1. an NbOI2-type monolayer of NbOBr2, at +4% strain along the metal-oxygen chain axis with the other axis held, relaxed from a polar start: DFT (LDA) (remark: not checked against measurements) 2D stress along the metal-oxygen chain axis (positive if tensile) 3.69 N/m, 2D stress along the halogen-bridged axis (positive if tensile) 0.25 N/m